First-principles data

Q: What does r2SCAN give for a (11-20) slab of InGa4As3Sb2 (No. 160) (6.3 Å thin film)?
A: The EA is 4.58 eV.

Task: estimate the PBEsol result for TiFeAs (No. 189).
Answer: mean atomic volume 13.1 A^3/atom

Task: estimate the HSE06 result for a (11-20) slab of Co2Ag3Cu (No. 156) (4.0 Å thin film).
Answer: work function φ 4.13 eV

Q: What does PBEsol give for a (110)-cut slab of TiNb (ca. 10 Å thick, outermost niobium exchanged for gallium)?
A: The average nearest-neighbor distance is 2.708 Å, the distance between the outermost atomic planes is 7.082 Å and the nearest-neighbour separation between a substitutional atom and the host film is 2.763 Å.